Calculated properties

low-density non-crystalline InGaZnO4 (mass density 5.53 g/cm³), Zn atom (bonded to 4 O; 2.36 Å from the defect) at interstitial H (charge -1; as a hydroxyl; nearest metals Zn at 2.4 Å, Ga at 2.4 Å, Ga at 2.5 Å, Ga at 2.6 Å and In at 2.7 Å)
functional: HSE06 on r²SCAN geometries
remark: such values missed their lab check; a learned potential made the glass; metals trap two of the electrons, and in HSE06 such forms are almost never as stable as charge +1; includes a lasting rearrangement of the glass
zinc-67 quadrupolar coupling C_Q: 15.8 MHz